Calculated properties

PET-MAD-S 1.6+D3(BJ) (machine-learned potential) gives strontium thiogallate (SrGa2S4) (space group #97) a bulk elastic modulus of 42 GPa.